Compound; Space group; Case; Functional; Remark; Result
H-terminated Si(111) (one H per top-layer Si atom); -; "surface Si atom (bonded to 2 Si, and to 2 O of the adsorbate; 0.5 Å above the adsorbate-free surface's top heavy atom) beside intact adsorbed RuO4, adsorbate coverage of 0.87 per nm²"; PBEsol ΔSCF on r²SCAN+rVV10 geometries; "its lab check passed, but had no case like this; at best metastable, as a reacted form is lower; a bond of the surface opens"; "core-level Si 2p3/2 binding energy (from the vacuum level of the adsorbate-free surface, calibrated to one measured line) 105.26 eV; core-level Si 2p3/2 binding-energy shift (relative to the substrate's own line) 1.14 eV"
[Co(NO3)(OH)(H2O)4](aq); -; "octahedral, quartet, ligand bound by 1 O; ligand, in any protonation state: nitrate"; B3LYP-D4/C-PCM with no outer waters; -; "O-H bond length of the most positive H 0.971 Å; zero-point energy 329.5 kJ/mol; coordination number of Co 6"
underdense amorphous InGaZnO4 of density 5.24 g/cm³; -; "O atom (bonded to 1 In and 2 Zn; 3.42 Å from the defect) at an O vacancy (charge +2; the missing O was bonded to 2 In and 2 Zn; nearest metals Zn at 2.3 Å, In at 2.5 Å, Zn at 3.1 Å, Ga at 3.3 Å and In at 3.3 Å)"; r2SCAN; "not checked against measurements; a learned potential made the glass; without the cell's charged background, about 0.2 eV higher per unit of positive charge; with the core hole its sign may differ"; "initial-state O 1s binding-energy shift (relative to its element's mean in the defect-free film) -0.49 eV; initial-state O 1s binding-energy shift (relative to the same atom without the defect) 0.25 eV"
S-site Te in free-standing 1T-PtS2 single layer; -; -; dielectric-dependent range-separated hybrid r²SCAN; "the defect holds the carrier little better than the perfect sheet does; a charge is only barely stable; such values missed their lab check"; "transition level above valence band (0/-1) 3.02 eV; transition level below conduction band (0/-1) 0.14 eV; transition level relative to the vacuum level (0/-1) -4.24 eV"
adsorbed SiCl3N(CH3)2 on Si-terminated NbSi2(10-12); -; -; RPBE//rev-vdW-DF2; the same calculation in rev-vdW-DF2 missed its lab check; "adsorption energy (negative if bound) 0.39 eV; formation energy (against CH4(g), NH3(g), SiH4(g), HCl(g) and H2(g)) 0.20 eV"
Cu2O(100) with bridging OH at an areal density of 5.6/nm², standing in for copper's native oxide; -; reaction Hf(NO3)4 → Hf(NO3)3* + NO3*, supercell area of 1.43 nm²; HSE06-D3(BJ)//r²SCAN+rVV10; not checked against measurements; reaction energy (from the separated reactants to the adsorbed products, with the surface annealed) -1.43 eV
the reaction NH3* + I* → NH2* + HI* on Si-terminated hexagonal MoSi2(10-11); -; -; harmonic transition-state theory on optB88-vdW//rev-vdW-DF2; "the same calculation in rev-vdW-DF2 missed its lab check on barriers; the surface itself rearranges"; "log10 of the forward rate constant in s⁻¹ (200 °C, per site at unit coverages) -1.0; log10 of the forward rate constant in s⁻¹ (300 °C, per site at unit coverages) 1.4; log10 of the forward rate constant in s⁻¹ (400 °C, per site at unit coverages) 3.2"
Si-C bond breaking by H3PO4 in the water-solvated Si(OH)3-CH3 cluster model of a low-permittivity organosilicate; -; 3 additional explicit H₂O, etchant at 1 mol L⁻¹, alternative pathway (direct, no adduct) rather than the lowest found; LC-ωPBE-D3(BJ)/SMD//B3LYP-D4; this method missed its lab check; Gibbs energy barrier at 25 °C (largest rise from the reactants or any minimum reached first) 184.1 kJ/mol
bare Cu(111); -; "(cyclopentadienyl)tris(dimethylamido)hafnium adsorbed on a full inhibitor layer of butylphosphonic acid (bound by BuPO3H2 → PC4H10O3* + ½ H2; 5.4 per nm²), 1.48 nm² cell"; r²SCAN+rVV10; not checked against measurements; molecular adsorption energy (negative if bound) -0.58 eV
a free-standing (100) film of 6 cation layers cut from monoclinic (P21/c) ZrO2; -; 1×2 cell, bare; r²SCAN+rVV10; "the same calculation in HSE06 missed its lab check; the k-mesh can miss a band edge"; ionisation energy (from the bulk band edge, mean of both faces) 7.78 eV
beta-Si3N4; #176; As dopant on a Si site (As_Si), total magnetic moment 1 μB for q = 0 and 0 μB for q = -1, metastable configuration at q = 0; HISS; "it has rearranged away from the named sites; one charge is never the lowest (negative U); such values missed their lab check"; "vertical emission energy if radiative (electron capture at charge 0) 3.31 eV; vertical photoionization energy (electron release from charge -1) 5.35 eV; vertical emission energy if radiative (hole capture at charge -1) 1.28 eV; vertical photoionization energy (hole release from charge 0) 3.31 eV"
rutile TiO2; P42/mnm; P on O's site, with the pure elements as reservoirs; rev-vdW-DF2 with HSE06 band edges; "an unsure finite-size correction; not checked against measurements"; "formation energy with Fermi level in mid gap -1.60 eV; most stable charge with Fermi level in mid gap 7 e"